Calculations on CaMnSi (P4/nmm, no. 129) with r2SCAN yield a magnetization M of 0.0 μ_B/atom.
With r2SCAN, we obtain for a (101) slab of Ni3B (Pnma, no. 62) (spin polarisation off) a surface energy per unit area of 2.5 J m⁻².